Simulation summary

crystal; symmetry; system; theory; result
hexagonal Sr2Y2CP2; P-6m2; -; PBEsol; "lattice parameter a 4.132 Å; c-axis length 12.41 Å"
tetragonal CoNiAl2; P4/mmm; -; PBEsol; "lattice parameter a 2.825 Å; c-axis length 5.766 Å"
orthorhombic Nb2WMoSe8; Pmm2; -; r²SCAN+rVV10; "lattice parameter a 3.385 Å; lattice parameter b 12.99 Å; c-axis length 5.863 Å"
triclinic MoAl5; P-1; substitutional cadmium on the aluminum site (Cd_Al) (next to 9 Al and 3 Mo), 1 out of 30; r²SCAN; "lattice parameter a 4.936 Å; lattice parameter b 4.935 Å; c-axis length 9.176 Å; mean dopant–neighbour distance over the 12 closest atoms 2.836 Å; volume change per atom 1.222 %"